DFT results

La5Tl2 in I4/mmm, tetragonal
functional: DFT (PBE)
net magnetic moment μ: 0.00 Bohr magnetons per atom